DFT results

At the PBEsol level, LaSi$_{2}$TaO$_{8}$ (I$\bar{4}$m2, tetragonal) shows a static dielectric constant κ of 15.